First-principles data

InCo₄ (I4/m)
functional: r2SCAN meta-GGA
number of 3d electrons per cobalt atom in filled states: 7.8
E_F-referenced center of mass of the occupied Co 3d partial DOS: -2.54 eV
number of 5s electrons per indium atom in filled states: 1.3
E_F-referenced center of mass of the occupied In 5s partial DOS: -7.13 eV
number of 5p electrons per indium atom in filled states: 2.8
E_F-referenced center of mass of the occupied In 5p partial DOS: -4.01 eV

Pd₉CoCr₂ (P4/mmm)
functional: r2SCAN meta-GGA
number of 3d electrons per chromium atom in filled states: 4.8
E_F-referenced center of mass of the occupied Cr 3d partial DOS: -1.83 eV
number of 3d electrons per cobalt atom in filled states: 7.5
E_F-referenced center of mass of the occupied Co 3d partial DOS: -2.73 eV
number of 4d electrons per palladium atom in filled states: 9.3
E_F-referenced center of mass of the occupied Pd 4d partial DOS: -2.81 eV